Simulation summary

crystal  case  functional  remark  quadrupole coupling C_Q of ¹⁷O [MHz]
amorphous InGaZnO₄ generated with a cooling rate of 3 K/ps  O atom (bonded to 1 In, 2 Ga and 1 Zn at 1.87 to 2.24 Å), undefected host, quenched structure no. 8  HSE06 on r2SCAN geometries  such values missed their lab check; a learned potential made the glass  -2.15